Calculated properties

Rb2TeBr6 in I4/m
functional: DFT (LDA)
formation energy per atom: -1.39 eV/atom

Fe4Al3Si in #123
functional: RPA@PBEsol
remark: doubtful: it includes the strain energy of another functional's geometry
formation energy per atom: -0.28 eV/atom

Ba4N2HI in R-3m
functional: DFT-HSE06
elastic stiffness coefficient c13: 19.78 GPa
elastic stiffness coefficient c33: 61.83 GPa
elastic stiffness coefficient c44: 17.98 GPa
Hill-averaged Poisson ratio: 0.280
polycrystalline longitudinal sound velocity: 3.400 km/s
transverse wave speed cT in a polycrystalline solid: 1.879 km/s

CoPt4 in #139
functional: mTASK
electronic DOS in a window of about ±0.4 eV centered on the Fermi energy: 1.011 states/eV per atom
spin polarization around the Fermi energy: -32.30 %
maximum local spin moment: 2.347 μ_B

LuCoIn5 in #123
functional: MACE-MPA-0 (machine-learned potential)
bulk modulus B0: 70 GPa

SrGeSO6 in #149
functional: rMGGAC
effective mass of electrons: 0.53 mₑ

tetragonal calcium tungstate, applied [001]–[110] shear of +0.75%
functional: r2SCAN+SOC
remark: doubtful: the cell may not be fully relaxed
calculated minimum direct band gap: 4.558 eV

ordered TaGa0.5Al0.5 in #5
functional: DFT-HSE06
calculated energy gap: 0.00 eV

La2CuZnSi2 in P-6m2
functional: OFR2
electronic DOS in a window of about ±0.2 eV centered on the Fermi energy: 0.792 states/eV per atom

TaCuZn2 in #123
functional: DFT-r2SCAN
theoretical density: 11.05 g/cm³
mean NN distance: 2.603 Å
lattice constant a: 2.812 Å
lattice constant c: 7.129 Å
⟨d⟩ from the Ta site to its 12 NNs: 2.815 Å

Sr2NH (strontium nitride hydride) in #164, same cell size and shape as Ba2NH
functional: evGW0@PBEsol
calculated energy gap: 2.61 eV

MgAg4Sn in #216
functional: DFT (LDA)
electronic DOS in a window of about ±0.2 eV centered on the Fermi energy: 0.158 states/eV per atom

LuAuOSe in #67
functional: MACE-MPA-0 (machine-learned potential)
modulus of rigidity (Hill average): 26.44 GPa
aggregate Young's modulus Y (VRH): 68.52 GPa
Hill-averaged Poisson ratio: 0.296
polycrystalline longitudinal sound velocity: 2.943 km/s
transverse wave speed cT in a polycrystalline solid: 1.585 km/s
Debye temperature (elastic): 199.5 K

Ta5Cr in #12, -1% uniaxial strain parallel to [001]
functional: PET-OMat-S (machine-learned potential)
lowest zone-center optical phonon frequency (negative if imaginary): 89.24 cm⁻¹

In3GaN2SbAs in #8
functional: DFT (LDA)
average volume per atom: 20.5 A^3/atom

Cs2PbZnF6 in Fm-3m, on the lattice of Rb2PbZnF6
functional: DD-r2SCANH
calculated minimum direct band gap: 8.440 eV